compound & functional & log₁₀ of the forward rate constant k$_f$ (s⁻¹) at 200 °C & log₁₀ of the forward rate constant k$_f$ (s⁻¹) at 300 °C & log₁₀ of the forward rate constant k$_f$ (s⁻¹) at 400 °C & log10 of the site-normalized backward rate constant in s⁻¹ at unit coverages, 300 °C \\
\hline
the reaction CHCC* → CH* + C2* on Ru(0001) & harmonic transition-state theory on RPBE//rev-vdW-DF2 & 2.3 & 4.1 & 5.4 & 2.3 \\